Compound; Space group; System; Functional; Remark; Result; experimental value
HfZr2Cr2N5; C2/m; -; PBEsol; -; lowest zone-centre optic mode frequency (negative when imaginary) 136.6 cm^-1; -
Sr2Bi2O2Se3; C2/m; As substitutional on Se (10-fold site), substituted fraction x = 1/9; HSE06; -; substitutional energy 2.18 eV; -
Ca5Pt2(0 0 1) surface; C2/c; d_slab = 3.7 Å; PBEsol; -; WF 2.77 eV; -
iron (Fe); P6/mmm; (10-10) surface plane, d_slab = 4.5 Å; MACE-MPA-0 (machine-learned potential); -; surface energy σ 2.08 J m-2; Fe (phase not stated): mean surface energy 1.95 J/m² (crystal-vapor)
PdNiAu2Sn6; P21/c; -; r2SCAN; -; density of states N(E) averaged over approximately EF ± 0.4 eV 0.388 states/eV per atom; -
Cu2HgSiS2Te2; C2; Pb substituting for Cu, 1 in 8; AM05; doubtful: it includes the strain energy of another functional's geometry; substitutional energy 0.78 eV; -
NiCuTe; P4/nmm; -; PBEsol; -; bulk modulus B0 115 GPa; -
Ga6Te5Se; Cm; sheet, 1 layer; r2SCAN+D4; -; cleaving energy 0.23 J m-2; -
CoNi3Cu2(0001) surface; P-3m1; d_slab = 12.2 Å; HSE06; -; calculated band-gap energy 0.00 eV; -
Y2FeAl2Ga4; I4/mmm; -; MACE-MPA-0 (machine-learned potential); -; cell volume per atom 18.2 Å³/atom; -
La3SO3; R-3; neutral Cu interstitial, 28-atom cell; r2SCAN; -; maximum atomic displacement in the host lattice 0.062 Å; -
InAl2NP2(1 0 0) surface; I-4m2; d_slab = 9.4 Å; r2SCAN+SOC; -; calculated minimum vertical band gap 0.850 eV; -
NaBaIrH6; F-43m; Ru substituting for Ir, 1 in 4; PET-OMat-S (machine-learned potential); -; substitutional energy 1.54 eV; -
Ce2Si7; Cmmm; In substitutional on Si (4-fold site), substituted fraction x = 1/28; r2SCAN; -; substitutional energy 0.90 eV; -
Pt2GeSi2; P21/m; -; HSEsol+SOC; -; calculated band-gap energy 0.00 eV; -
CdZn2Se3; P3m1; Sb substitutional on Cd, substituted fraction x = 1/4; LDA; doubtful: the moment doesn't fit the electron count, so bands are partly filled on this k-mesh; "M_tot per cell 0.805 Bohr magnetons; maximum spin magnetic moment on a single atom 0.148 Bohr magnetons"; -